DFT results

Within HSE06 ΔSCF on r²SCAN geometries, the F_O–S_O center in monoclinic HfO₂ (charge -1, on the O site with 3 Hf at 2.04 to 2.14 Å, atom: Hf with 5 O at 2.12 to 2.21 Å, 1 F at 2.36 Å and 1 S at 2.36 Å, 2.2 Å from the defect) (remark: such values missed their lab check, which had only other elements; the frozen core may make Hf's shifts 10 to 20% too large) is found to have a Hf 4f core-electron binding energy shift (ΔCEBE) relative to the pristine lattice of -1.82 eV.

A Hf atom (bonded to 6 O at 2.05 to 2.39 Å; 2.0 Å from the defect's centre; 6.3 Å into the monoclinic HfO2 from the other interface) at an O vacancy (charge 0; 5.9 Å into the monoclinic HfO2 from the interface) in a stack of (001)-oriented monoclinic HfO₂ on amorphous SiO₂ was studied in HSE06 ΔSCF (remark: atoms' shifts narrowly missed their lab check; one small model of the interface; the frozen core made Hf's shifts 21% too large in test molecules), where its EB(Hf 4f, with defect) − EB(Hf 4f, same atom without defect) equals -0.51 eV.

Within PBEsol ΔSCF on HSE06 geometries, a Hf atom (bonded to 6 O at 2.00 to 2.19 Å; 2.4 Å from the defect's centre; 3.4 Å into the orthorhombic Hf0.5Zr0.5O2 from the interface) at an O vacancy (charge +2; 4.5 Å into the orthorhombic Hf0.5Zr0.5O2 from the interface) in a stack of orthorhombic Hf0.5Zr0.5O2(100) on amorphous SiO2 (remark: atoms' shifts narrowly missed their lab check; one small model of the interface; the alloy is an ordered stand-in; the frozen core made Hf's shifts 21% too large in test molecules) is found to have an EB(Hf 4f, with defect) − EB(Hf 4f, same atom without defect) of -0.01 eV, a Hf 4f initial-state shift referenced to the same atom without the defect of -0.04 eV and a final-state term of ΔEB(Hf 4f) relative to the same atom in the defect-free model of 0.03 eV.

The Sc_Hf–Hᵢ center in ZrHfO₄ in Pc, No. 7 (polar orthorhombic phase, Hf and Zr in alternate (001) planes, charge -2, atom: Hf with 1 H at 2.00 Å and 7 O at 2.07 to 2.43 Å, 2.0 Å from the defect) was studied in HSE06 ΔSCF on r²SCAN geometries (remark: such values missed their lab check, which had only other elements; the frozen core may make Hf's shifts 10 to 20% too large), where its Hf 4f core-electron binding energy shift (ΔCEBE) relative to the pristine lattice equals -0.45 eV.

A Hf atom (bonded to 5 O at 2.01 to 2.13 Å; 2.3 Å from the defect's centre; 1.0 Å into the amorphous HfO2 from the interface) at an O vacancy (charge 0; 0.4 Å into the amorphous HfO2 from the interface) in a stack of amorphous HfO2 on amorphous In3GaZn2O8 was studied in HSE06 ΔSCF (remark: atoms' shifts narrowly missed their lab check; one small model of the interface; the frozen core made Hf's shifts 21% too large in test molecules), where its Hf 4f chemical shift from the average binding energy in the bulk-like region of the amorphous HfO₂ in the absence of the defect equals 0.13 eV.